First-principles data

* SiHF3 adsorbed on Si-terminated tetragonal MoSi2(112): detailed balance with unit sticking on optB88-vdW//rev-vdW-DF2 (remark: the same calculation in rev-vdW-DF2 missed its lab check on binding energies) log10 of the desorption rate constant in s⁻¹ (200 °C) 12.5, log10 of the desorption rate constant in s⁻¹ (300 °C) 12.8, log10 of the desorption rate constant in s⁻¹ (400 °C) 13.0
* SiBr3CH3/C54-TiSi2(111) (Si-terminated): detailed balance with unit sticking on r2SCAN+rVV10//rev-vdW-DF2 (remark: the same calculation in rev-vdW-DF2 missed its lab check on binding energies) log10 of the desorption rate constant in s⁻¹ (200 °C) 12.4, log10 of the desorption rate constant in s⁻¹ (300 °C) 13.1, log10 of the desorption rate constant in s⁻¹ (400 °C) 13.6
* SiH2I2 adsorbed on Si-terminated t-WSi2(112): detailed balance with unit sticking on rev-vdW-DF2 (remark: this method missed its lab check on binding energies) log10 of the desorption rate constant in s⁻¹ (200 °C) 10.7, log10 of the desorption rate constant in s⁻¹ (300 °C) 11.7, log10 of the desorption rate constant in s⁻¹ (400 °C) 12.3
* SiH3OH adsorbed on Mo(111): detailed balance with unit sticking on optB88-vdW//rev-vdW-DF2 (remark: the same calculation in rev-vdW-DF2 missed its lab check on binding energies) log10 of the desorption rate constant in s⁻¹ (200 °C) -2.0, log10 of the desorption rate constant in s⁻¹ (300 °C) 1.3, log10 of the desorption rate constant in s⁻¹ (400 °C) 3.5
* AlH(CH3)Br/Al3Sc(111) with mixed Al/Sc termination: detailed balance with unit sticking on rev-vdW-DF2 (remark: this method missed its lab check on binding energies; some starts fell apart, so it may be short-lived) log10 of the desorption rate constant in s⁻¹ (200 °C) -1.3, log10 of the desorption rate constant in s⁻¹ (300 °C) 1.9, log10 of the desorption rate constant in s⁻¹ (400 °C) 4.1
* CH3NH2(ads) on Ru(0001): detailed balance with unit sticking on optB88-vdW//rev-vdW-DF2 (remark: the same calculation in rev-vdW-DF2 missed its lab check on binding energies) log10 of the desorption rate constant in s⁻¹ (200 °C) 2.8, log10 of the desorption rate constant in s⁻¹ (300 °C) 5.2, log10 of the desorption rate constant in s⁻¹ (400 °C) 6.8
* CH3CCC(CH3)O on CsCl-type RuSi(110) terminated by both Ru and Si: detailed balance with unit sticking on RPBE//rev-vdW-DF2 (remark: the same calculation in rev-vdW-DF2 missed its lab check on binding energies) log10 of the desorption rate constant in s⁻¹ (200 °C) 9.3, log10 of the desorption rate constant in s⁻¹ (300 °C) 11.2, log10 of the desorption rate constant in s⁻¹ (400 °C) 12.5
* AlF3/CoAl(110) with mixed Al/Co termination: detailed balance with unit sticking on optB88-vdW//rev-vdW-DF2 (remark: the same calculation in rev-vdW-DF2 missed its lab check on binding energies) log10 of the desorption rate constant in s⁻¹ (200 °C) -3.0, log10 of the desorption rate constant in s⁻¹ (300 °C) 0.4, log10 of the desorption rate constant in s⁻¹ (400 °C) 2.8
* HI/RhAl(110) with mixed Al/Rh termination: detailed balance with unit sticking on optB88-vdW//rev-vdW-DF2 (remark: the same calculation in rev-vdW-DF2 missed its lab check on binding energies; some starts fell apart, so it may be short-lived) log10 of the desorption rate constant in s⁻¹ (200 °C) 8.5, log10 of the desorption rate constant in s⁻¹ (300 °C) 9.5, log10 of the desorption rate constant in s⁻¹ (400 °C) 10.2
* Al(CH3)2Cl(ads) on W(110): detailed balance with unit sticking on RPBE//rev-vdW-DF2 (remark: the same calculation in rev-vdW-DF2 missed its lab check on binding energies; some starts fell apart, so it may be short-lived) log10 of the desorption rate constant in s⁻¹ (200 °C) 7.9, log10 of the desorption rate constant in s⁻¹ (300 °C) 9.6, log10 of the desorption rate constant in s⁻¹ (400 °C) 10.7
* Al(C2H5)2Cl adsorbed on Al-terminated RuAl(100): detailed balance with unit sticking on RPBE//rev-vdW-DF2 (remark: the same calculation in rev-vdW-DF2 missed its lab check on binding energies) log10 of the desorption rate constant in s⁻¹ (200 °C) 11.4, log10 of the desorption rate constant in s⁻¹ (300 °C) 12.7, log10 of the desorption rate constant in s⁻¹ (400 °C) 13.6
* adsorbed F atom on NiAl(110) with mixed Al–Ni termination: detailed balance with unit sticking on RPBE//rev-vdW-DF2 (remark: the same calculation in rev-vdW-DF2 missed its lab check on binding energies) log10 of the desorption rate constant in s⁻¹ (200 °C) -32.7, log10 of the desorption rate constant in s⁻¹ (300 °C) -24.6, log10 of the desorption rate constant in s⁻¹ (400 °C) -18.8
* CH2NH adsorbate on a Sc/Si-terminated ScSi(010) slab (bulk axes c < a < b): detailed balance with unit sticking on optB88-vdW//rev-vdW-DF2 (remark: the same calculation in rev-vdW-DF2 missed its lab check on binding energies) log10 of the desorption rate constant in s⁻¹ (200 °C) -2.3, log10 of the desorption rate constant in s⁻¹ (300 °C) 1.0, log10 of the desorption rate constant in s⁻¹ (400 °C) 3.3
* CH3I adspecies on the Si-terminated (011) surface of PtSi (cell axes b < a < c): detailed balance with unit sticking on rev-vdW-DF2 (remark: this method missed its lab check on binding energies) log10 of the desorption rate constant in s⁻¹ (200 °C) 9.7, log10 of the desorption rate constant in s⁻¹ (300 °C) 10.5, log10 of the desorption rate constant in s⁻¹ (400 °C) 11.0
* MoO2Br2 adsorbed on the Si-terminated Mo3Si(110) surface: detailed balance with unit sticking on r2SCAN+rVV10//rev-vdW-DF2 (remark: the same calculation in rev-vdW-DF2 missed its lab check on binding energies) log10 of the desorption rate constant in s⁻¹ (200 °C) -19.1, log10 of the desorption rate constant in s⁻¹ (300 °C) -12.6, log10 of the desorption rate constant in s⁻¹ (400 °C) -8.0
* Al-terminated γ-TiAl(110) surface with adsorbed Al(CH3CH(CH3)O)I2: detailed balance with unit sticking on r2SCAN+rVV10//rev-vdW-DF2 (remark: the same calculation in rev-vdW-DF2 missed its lab check on binding energies; some starts fell apart, so it may be short-lived; the slab's lower magnetic state isn't used) log10 of the desorption rate constant in s⁻¹ (200 °C) -12.5, log10 of the desorption rate constant in s⁻¹ (300 °C) -7.1, log10 of the desorption rate constant in s⁻¹ (400 °C) -3.3
* TiCl3 adsorbed on the Al-terminated Al3Ti(110) surface: detailed balance with unit sticking on optB88-vdW//rev-vdW-DF2 (remark: the same calculation in rev-vdW-DF2 missed its lab check on binding energies) log10 of the desorption rate constant in s⁻¹ (200 °C) -9.4, log10 of the desorption rate constant in s⁻¹ (300 °C) -4.7, log10 of the desorption rate constant in s⁻¹ (400 °C) -1.5
* AlCpCl2 adsorbed on Al-terminated Al3Ta(110): detailed balance with unit sticking on r2SCAN+rVV10//rev-vdW-DF2 (remark: the same calculation in rev-vdW-DF2 missed its lab check on binding energies) log10 of the desorption rate constant in s⁻¹ (200 °C) -7.7, log10 of the desorption rate constant in s⁻¹ (300 °C) -3.3, log10 of the desorption rate constant in s⁻¹ (400 °C) -0.2
* CH3F/TiN(100) with mixed N/Ti termination: detailed balance with unit sticking on rev-vdW-DF2 (remark: this method missed its lab check on binding energies) log10 of the desorption rate constant in s⁻¹ (200 °C) 11.5, log10 of the desorption rate constant in s⁻¹ (300 °C) 12.0, log10 of the desorption rate constant in s⁻¹ (400 °C) 12.3
* CH2CCH2(ads) on Co(0001): detailed balance with unit sticking on optB88-vdW//rev-vdW-DF2 (remark: the same calculation in rev-vdW-DF2 missed its lab check on binding energies; the program warned about an electronic state) log10 of the desorption rate constant in s⁻¹ (200 °C) -0.2, log10 of the desorption rate constant in s⁻¹ (300 °C) 2.8, log10 of the desorption rate constant in s⁻¹ (400 °C) 4.9
* SiH2I2/NiSi(111) with mixed Ni/Si termination: detailed balance with unit sticking on optB88-vdW//rev-vdW-DF2 (remark: the same calculation in rev-vdW-DF2 missed its lab check on binding energies; some starts fell apart, so it may be short-lived) log10 of the desorption rate constant in s⁻¹ (200 °C) 9.3, log10 of the desorption rate constant in s⁻¹ (300 °C) 10.5, log10 of the desorption rate constant in s⁻¹ (400 °C) 11.3
* C2H2(ads) on Ir(111): detailed balance with unit sticking on r2SCAN+rVV10//rev-vdW-DF2 (remark: the same calculation in rev-vdW-DF2 missed its lab check on binding energies) log10 of the desorption rate constant in s⁻¹ (200 °C) -18.2, log10 of the desorption rate constant in s⁻¹ (300 °C) -12.0, log10 of the desorption rate constant in s⁻¹ (400 °C) -7.7
* CH3CH2CHCH2(ads) on Rh(211): detailed balance with unit sticking on RPBE//rev-vdW-DF2 (remark: the same calculation in rev-vdW-DF2 missed its lab check on binding energies) log10 of the desorption rate constant in s⁻¹ (200 °C) 10.4, log10 of the desorption rate constant in s⁻¹ (300 °C) 11.7, log10 of the desorption rate constant in s⁻¹ (400 °C) 12.5
* (CH3)3CNH2(ads) on Cu(111): detailed balance with unit sticking on optB88-vdW//rev-vdW-DF2 (remark: the same calculation in rev-vdW-DF2 missed its lab check on binding energies) log10 of the desorption rate constant in s⁻¹ (200 °C) 7.2, log10 of the desorption rate constant in s⁻¹ (300 °C) 8.8, log10 of the desorption rate constant in s⁻¹ (400 °C) 10.0
* N2/HfN(100) with mixed Hf/N termination: detailed balance with unit sticking on RPBE//rev-vdW-DF2 (remark: the same calculation in rev-vdW-DF2 missed its lab check on binding energies; the program warned about an electronic state) log10 of the desorption rate constant in s⁻¹ (200 °C) 11.7, log10 of the desorption rate constant in s⁻¹ (300 °C) 12.2, log10 of the desorption rate constant in s⁻¹ (400 °C) 12.5